Calculated properties

the gas-phase dissociative ionization e⁻ + SiBr(NMe2)2 → SiBr(NMe2) + NMe2⁺ (rearranged) + 2 e⁻
functional: ωB97M-V//ωB97X-D3(BJ)
remark: not checked against measurements
thermochemical threshold energy at 0 K: 7.58 eV

clean GaN(10-10) surface, C atom (in C5HF6O2; bonded to O and 2 C, and to N of the surface) of reacted hexafluoroacetylacetone (enol) (split into C5HF6O2 (on Ga and N) and H (on N)), θ = 1.01 nm⁻²
functional: HSE06 ΔSCF on r2SCAN+rVV10 geometries
remark: not checked against measurements; other products may be lower
core-level C 1s binding-energy shift (relative to C bonded to O and 2 C in gaseous Hhfac, 1.23, 1.43 and 1.54 Å from its heavy neighbours): -2.03 eV

WOCl4* + H* ⟶ WOCl3* + HCl* over the Si-terminated tetragonal-phase WSi2(112) slab precovered with 7.2 H atoms per nm², in-plane cell area 1.24 nm²
functional: rev-vdW-DF2
remark: the barrier may be too high, as the path starts above the reactants' lowest state; the layer rearranges into a higher form than its reference, and a lower one may exist; the barrier may be too low, as DFT didn't follow the whole path; DFT didn't follow the whole path; further bonds break past the saddle
W-Cl distance in the transition state (breaking bond): 2.59 Å
Cl-H distance in the transition state (forming bond): 1.51 Å
magnitude of the transition state's imaginary frequency (rigid slab): 302 cm-1
net Bader charge on the adsorbate in the transition state: -0.76 e
zero-point correction to the forward barrier: -0.12 eV

the reaction H2O2* → 2 OH* on Rh(111) precovered with 3.0 PF3 per nm², 1.01 nm² cell
functional: rev-vdW-DF2
remark: this method missed its lab check on clean surfaces' barriers; any barrier to entering the layer is left out
energy of the transition state relative to the gas-phase reactant: -0.59 eV

O at the grain boundary of a Σ3 (112)[1-10] symmetric tilt bicrystal of fcc Al, interstitial solute, areal density 1.28 nm⁻²
functional: r2SCAN
shortest O-Al distance: 1.85 Å
expansion normal to the boundary, relative to the clean one: 0.00 Å

perovskite SrZrO3 with 1 La for Sr and 1 Na for Sr in 8 formula units, lowest arrangement found, stress-free, space group Pm, pseudocubic axes a ≤ b ≤ c, single domain at 0 K and fixed strain
functional: r2SCAN+rVV10 with PBEsol's Born charges and ε∞
remark: this method missed its lab check; the cell is polar, so this may be a frozen ferroelectric's response; its force constants are noisier than usual
lowest principal static permittivity: 30.0
middle principal static permittivity: 34.5
highest principal static permittivity: 34.7

silicon (100)-(2×1) with a single fluorine on each dimer atom, etch step F(g) → F (on its neighbour Si), with the surface's Si-Si parted (the first reaction of F• near the C-Si back bond of (*Si)2CF2; once the site has reacted with 1 F2; C in place of the reacting Si atom), surface area of 1.18 nm² per cell
functional: r2SCAN+rVV10
remark: its electronic state is in doubt; the etchant has already bound at the start; the saddle may be that of another motion
Si-F distance at the transition state (a bond that the reaction forms): 2.00 Å
lower bound on the transition state's imaginary frequency: 291 cm-1

Nb [Im-3m], Hf on Nb's site at the 1/2⟨111⟩ edge dislocation, Burgers vector 1/2⟨111⟩, line along ⟨112⟩, glide plane (110), one defect per 8.0 Å of line
functional: RPBE on PBEsol geometries
remark: the same calculation in r2SCAN missed its lab check in other metals
binding energy to the dislocation (positive if they attract): 0.46 eV

hydroxylated bixbyite In2O3(111) surface with 3.4 bridging OH groups per nm², C atom (in C5HF6O2; bonded to 3 F and C; C-F 1.33 to 1.37 Å, C-C 1.54 Å) of reacted hexafluoroacetylacetone (enol) (split into C5HF6O2 (on In) and H (on O)), θ = 0.56 nm⁻²
functional: r2SCAN on r2SCAN+rVV10 geometries
remark: other products may be lower; less sure, as electrons probably drifted into a level that the hole pulls down
Bader charge of C (with the core hole, counting its charge): 0.88 e
adsorbate's gain of Bader electrons with the core hole (which overstates the charge transfer): 0.18

Cl_i in a-In-Ga-Zn-O (In:Ga:Zn = 5:1:6)
functional: HSE06
remark: a learned potential made the glass; not checked against measurements; a lower hop is often missed; one hop doesn't show how mobile it is
standard deviation over sites of the lowest single-hop barrier (charge -1, Cl moves to another place): 0.52 eV

molybdenum disilicide [I4/mmm], (001) cleavage with As replacing Si atoms at the fracture plane, C11b, As areal density 2.44 atoms/nm², i.e. 1 per 4 primitive cells of the cleavage plane, no net charge, cleavage between layers separated by 1.33 Å, symmetric Si termination
functional: r2SCAN+rVV10 on r2SCAN geometries
remark: not checked against measurements
change in the rigid work of separation per As atom (from the pure crystal's): -1.57 eV
peak traction (in rigid separation, estimated at r2SCAN's peak opening): 33.8 GPa
relative change in the peak traction (from the pure crystal's, estimated at r2SCAN's peak opening): -6.9 %

Ir(111), with a quarter layer of O in fcc hollows (2×2), C atom (bonded to 3 H and C; one of 2 alike) of intact adsorbed HNEt2, coverage 0.98 per nm²
functional: RPBE ΔSCF on r2SCAN+rVV10 geometries
remark: its lab check passed, but had no case like this
core-level C 1s binding energy (from the Fermi level, calibrated to one measured line): 284.50 eV

Al2O3 on the As-terminated In0.5Ga0.5As(001) surface, As atom (bonded to 3 As at 2.47 to 2.49 Å; 0.1 Å from the defect's centre; 8.4 Å into the In0.5Ga0.5As from the interface) at a Ga vacancy (charge +1; 8.4 Å into the In0.5Ga0.5As from the interface) in a stack
functional: HSE06 ΔSCF
remark: atoms' shifts narrowly missed their lab check; one small model of the interface; the alloy is an ordered stand-in; atoms move off their sites
core-level As 3d binding-energy shift (relative to the mean line inside the In0.5Ga0.5As without the defect): 1.42 eV

single Au atom adsorbed on the Co(0001) surface at a biaxial tensile strain of 1.5%
functional: RPBE
distance to the nearest Co atom (at the easiest hop's saddle): 2.54 Å
height above the clean surface's outermost atom (at the easiest hop's saddle): 2.15 Å
Bader charge (at the easiest hop's saddle): -0.34 e
magnitude of its Hirshfeld spin moment (at the easiest hop's saddle): 0.08 μB

rhombohedral perovskite lanthanum aluminate, Mg_Al–H_i pair, ground-state structure at each charge state q
functional: DD-r2SCAN
remark: rough, as the host's stress is far from linear; not checked against measurements
relaxation volume (charge +1, Fermi level at the valence band top): 10.9 Å³
relaxation volume (charge +1, Fermi level at the conduction band bottom): 9.5 Å³

pristine (-111) facet of m-ZrO2, C atom (bonded to 2 F and C) of intact adsorbed hexafluorobutadiene, θ = 0.75 nm⁻²
functional: r2SCAN ΔSCF on r2SCAN+rVV10 geometries
remark: not checked against measurements; at best metastable, as a reacted form is lower
core-level C 1s binding-energy shift (relative to C bonded to 2 F and C in gaseous C4F6): -1.48 eV
initial-state part of the C 1s shift (relative to C bonded to 2 F and C in gaseous C4F6): -0.15 eV
final-state (screening) part of the C 1s shift (relative to C bonded to 2 F and C in gaseous C4F6): -1.33 eV

Ga2O3 in the amorphous phase, O atom (bonded to 3 Ga; 2.44 Å from the defect) at an O vacancy with one H 2.6 Å away (charge -1; as H on metal; the missing O was bonded to 4 Ga; the metals nearest to the vacant site are Ga at 1.5 Å, Ga at 1.8 Å, Ga at 2.3 Å, Ga at 2.3 Å and Ga at 3.3 Å)
functional: LAK on r2SCAN geometries
remark: such values missed their lab check; a learned potential made the glass; metals trap two of the electrons
quadrupole coupling C_Q of ¹⁷O: 7.09 MHz

antipolar orthorhombic HfO2 (space group Pbca) in which aluminum and gadolinium substitute for 6.25% and 6.25% of the cations, respectively, and 3.12% of the oxygen sites are left empty to compensate, fully relaxed Hf28Al2Gd2O62 supercell, one special quasi-random structure
functional: r2SCAN+rVV10
remark: not checked against measurements
shortest edge of the pseudocubic cell: 5.018 Å
middle edge of the pseudocubic cell: 5.054 Å
longest edge of the pseudocubic cell: 5.202 Å

CH2CH2OH adsorbed on Mo(110) precovered with 2.3 (EtCp) per nm², 1.75 nm² cell
functional: r2SCAN+rVV10//rev-vdW-DF2
remark: the same calculation in rev-vdW-DF2 missed its lab check on clean surfaces; the clean surface was searched harder than the layer; the clean surface's cell may differ in width
change in adsorption energy from the clean surface (positive if weaker): 0.80 eV

tetragonal germanium dioxide, point defect Mo_Ge, net spin moment: 2 μB for charge 0, 3 μB for charge -1
functional: r2SCAN
remark: one charge would lose its carrier to a band; such values missed their lab check
relaxation energy (charge 0, from the geometry of charge -1): 0.81 eV
Huang Rhys factor (charge 0, from the geometry of charge -1): 9.8
effective phonon energy (charge 0, along the 0/-1 configuration coordinate): 78 meV
effective phonon energy (charge -1, along the 0/-1 configuration coordinate): 77 meV
emission width at 0 K (hole capture at charge -1): 0.61 eV

shorted FeCAP made of (001)-oriented Pca21 HfO2 and W(110) electrodes, d = 8 cation planes, bcc W electrodes pseudomorphically strained to the film, abrupt single-domain model, fluorite-referenced polarization (cubic reference), per top-interface outermost cation −1/2 O, +1/2 N, polarization facing the top interface
functional: TASK on r2SCAN+rVV10 geometries
remark: the same calculation in HSE06 missed its lab check
electron barrier (interface that the polarization points away from): 2.17 eV
electron barrier (interface that the polarization points toward): 1.78 eV
hole barrier (interface that the polarization points away from): 3.66 eV
hole barrier (interface that the polarization points toward): 4.04 eV

AlH2Cl(ads) → AlH2(ads) + Cl(ads) on Al/Cu-terminated θ-CuAl2(101)
functional: rev-vdW-DF2
remark: this method missed its lab check
activation barrier from the adsorbed reactant: 0.22 eV
energy of the transition state relative to the gas-phase reactant: -1.29 eV

heavily Se-doped 4H-SiC (P6_3mc) with 6.25% substitution on the C sublattice (3.0×10²¹ cm⁻³), neutral dopant in a periodic supercell, hexagonal site with 4 Si neighbors, undoped r2SCAN lattice parameters, 3m site symmetry, without SOC
functional: HSE06 on r2SCAN geometries
remark: not checked against measurements; the structure may be peculiar to so small a cell; another form is close in energy, and other methods may prefer it; the conduction band edge is ill-defined
shift on doping of the fourth-lowest level into which the conduction band edge splits: 0.309 eV
spectral weight of the fourth-lowest level into which the conduction band edge splits: 26 %

orthorhombic antipolar HfO2 (space group No. 61, Pbca) containing scandium on 12.5% of its cation sites and charge-balancing oxygen vacancies on 3.12% of its O sites, epitaxially strained to the (001) plane of the polar phase at +2% biaxial strain, in its own lowest-energy orientation, single Hf28Sc4O62 SQS
functional: r2SCAN+rVV10
remark: not checked against measurements
shortest edge of the pseudocubic cell: 4.933 Å
middle edge of the pseudocubic cell: 5.130 Å
longest edge of the pseudocubic cell: 5.309 Å